Q: What does HSE06 give for Au substituting for Pd (site 3 of 3) in YPd6Cu6 in C2/m (1 in 12)?
A: The substitutional energy is 0.2 eV.